## a shorted capacitor of polar (Pca21) Hf0.5Zr0.5O2 (001) between RuAl(110) electrodes, 8 cation planes thick, ordered alloy, CsCl-type RuAl strained to fit the film, abrupt single-domain model, polarization counted from cubic fluorite, with 1/2 N added for each outermost cation at its top interface
TASK on r²SCAN+rVV10 geometries results
remark: not checked against measurements; such voltages were far off in lab checks, mostly with the wrong sign
built-in voltage Vbi (top minus bottom electron barrier, D = 0): -0.09 V